formula & symmetry & system & functional & result \\
\hline
C$_8$H$_8$O$_2$ & P2$_1$/c, No. 14 & vacancy on the carbon sublattice & DFT-HSE06 & (0/+) CTL above the VBM 0.07 eV; (0/+) CTL below the CBM 3.62 eV \\
delafossite CuLaO$_2$ & R$\bar{3}$m, No. 166 & nitrogen incorporated on the oxygen sublattice & DFT-HSE06 & (0/+) CTL above the VBM 0.59 eV; (0/+) CTL below the CBM 3.28 eV; (-/0) CTL above the VBM 1.52 eV; (-/0) CTL below the CBM 2.34 eV \\